Formula; Space group; Method; Computed G₀W₀+SOC gap difference Eg(direct) − Eg(fundamental) [eV]
ZnO (zinc oxide); F-43m; G0W0 from r2SCAN (with r2SCAN's spin-orbit coupling added); 0.00
ZnTe (zinc telluride); F-43m; G0W0 from r2SCAN (with r2SCAN's spin-orbit coupling added); 0.00